Simulation summary

| crystal | space group | system | observed | functional | remark | m_e* [m₀] |
|---|---|---|---|---|---|---|
| HfTiSi2O8 | Pmmm, no. 47 | -4.5% biaxial strain in the (010) plane, other dimensions held | - | r²SCAN | - | 0.73 |
| ordered Cd0.25Mg0.75O | Pm, no. 6 | - | - | r²SCAN | - | 0.33 |
| α-Si3N4 | P31c | +3% biaxial strain in the (0001) plane | Si3N4 (amorphous): electron mass 0.5 m_e (film, approximate value) | GFN1-xTB (tight binding) | - | 0.80 |
| indium aluminum gallium nitride (In3AlGa2N6) | P31m, no. 157 | -1.5% uniaxial strain along [0001] | - | GGA-PBE | - | 0.11 |
| zinc metastannate (ZnSnO3) | R3c, no. 161 | - | - | GGA-PBE | - | 0.17 |
| niobium oxytrichloride (NbOCl3) | P42/mnm, no. 136 | at 3 GPa | - | r2SCAN+D3(BJ) | - | 1.02 |
| ordered In0.2Ga0.8As | R3m, no. 160 | at 4 GPa | - | GGA-PBEsol | doubtful: the gap is so narrow that the bands may be inverted | 0.03 |
| orthorhombic magnesium silicon nitride | Pna21, no. 33 | - | - | DFT-LDA | - | 0.36 |
| SrZnAsI | Pmm2, no. 25 | - | - | PBE+D3(BJ) | - | 0.21 |
| MoSSe | P-6m2, no. 187 | -2.25% biaxial strain in the (0001) plane, other dimensions held | - | GFN1-xTB (tight binding) | doubtful: it relaxed to a cell whose proportions differ from the given one's by over 8% | 0.87 |
| scandium indium aluminum nitride (ScInAlN3) | C2/m, no. 12 | -1.2% biaxial strain in the (100) plane | - | DFT-LDA | - | 0.76 |
| lithium barium nitride (Li4BaN2) | I41/amd, no. 141 | -0.5% biaxial strain in the (110) plane | - | PBE+D3(BJ) | - | 0.30 |
| potassium strontium iodide (KSrI3) | P4/mbm, no. 127 | - | - | PBE+D3+SOC | - | 0.32 |
| Hf2Zr3O10 | I4/mmm | +3.6% biaxial strain in the (001) plane | - | GGA-PBEsol | - | 0.78 |
| zinc molybdenum tungsten nitride (Zn6MoWN8) | Pm, no. 6 | +1.5% biaxial strain in the (010) plane, other dimensions held | - | r²SCAN | - | 1.54 |
| cesium bismuth niobium chloride (Cs4BiNbCl12) | R-3m, no. 166 | - | - | GGA-PBEsol | doubtful | 4.91 |
| lithium tantalum niobium oxide (Li2TaNbO6) | Pmm2, no. 25 | - | - | r²SCAN | - | 0.59 |
| 3R delafossite CuYO2 | - | - | - | GLLB-SC | - | 0.76 |
| potassium yttrium sulfide (KYS2) | R-3m, no. 166 | - | - | LAK | - | 0.58 |
| w-boron nitride | - | +2.4% uniaxial strain along [1-100] | - | revPBE | - | 0.43 |
| In2AlN3 | I-4m2 | - | - | GLLB-SC | - | 0.12 |
| InGa2Al2N5 | Cm | - | - | GGA-PBEsol | - | 0.20 |
| Al3B5N8 | Cm, no. 8 | -2% uniaxial strain along [100] | - | r²SCAN | - | 0.40 |
| ordered MoSe0.25Te1.75 | P3m1, no. 156 | - | - | GLLB-SC | - | 0.78 |
| Ge2SiN4 | I-42d | - | - | GGA-PBEsol | - | 0.31 |
| ZrGe2SiO8 | Imm2, no. 44 | at 4 GPa | - | DFT-LDA | - | 0.34 |
| zirconium disulfide (ZrS2) | Pca21, no. 29 | +1.5% uniaxial strain along [100] | - | GFN1-xTB (tight binding) | doubtful | 2.84 |
| GaAl3O6 | R3 | +2% uniaxial strain along [0001] | - | GGA-PBEsol | - | 0.37 |
| WMoS2Se2 | P3m1 | -1% uniaxial strain along [11-20] | - | GLLB-SC | doubtful | 0.52 |
| lead titanium tin oxide (Pb2TiSnO6) | I4mm, no. 107 | - | - | GGA-PBEsol | - | 0.32 |
| magnesium sulfide (MgS3) | P-421m, no. 113 | - | - | GGA-PBEsol | - | 0.37 |
| TiF2Cl2 | Cmmm, no. 65 | +0.5% biaxial strain in the (010) plane | - | DFT-LDA | doubtful | 1.34 |